Calculated properties

Crystal	Space group	Case	Theory	Result
Ir5Ru4V4	I4/m	-	DFT-r2SCAN	density of states N(E) averaged over approximately EF ± 0.4 eV 0.836 states/eV per atom
Zn3TiZr2(101) surface	P4/mmm	d_slab = 6.1 Å	vdW-DF3-opt1	density of states N(E) averaged over approximately EF ± 0.2 eV 1.368 states/eV per atom